DFT results

a-InGaZnO4 (low density, 5.53 g/cc), O atom (bonded to 2 Ga and 1 Zn; 3.26 Å from the defect) at interstitial H (charge -1; as H on metal; nearest metals Zn at 1.6 Å, Zn at 2.0 Å, Zn at 2.6 Å, Ga at 3.1 Å and Ga at 3.2 Å)
functional: LAK on r2SCAN geometries
remark: such values missed their lab check; a learned potential made the glass; usually not the lowest form at this charge
nuclear quadrupole coupling constant C_Q of ¹⁷O: 4.47 MHz